Q: What does TM give for TaMnNiRh (space group No. 119)?
A: The net spin moment is 0.00 Bohr magnetons per atom.

Q: What does LDA give for Co<sub>2</sub>NiPd<sub>3</sub> (space group No. 156) (at the lattice parameters of Co<sub>2</sub>NiCu<sub>3</sub>)?
A: The net spin moment is 0.81 Bohr magnetons per atom.

Q: What does GGA-PBEsol give for BaCaMnCoO<sub>5</sub> (space group No. 139) (-1% uniaxial deformation along [001])?
A: The net spin moment is 0.56 Bohr magnetons per atom.

Task: estimate the HSE result for MgPt<sub>4</sub>Ni<sub>2</sub>Pd<sub>2</sub> (space group No. 44).
Answer: net spin moment 0.39 Bohr magnetons per atom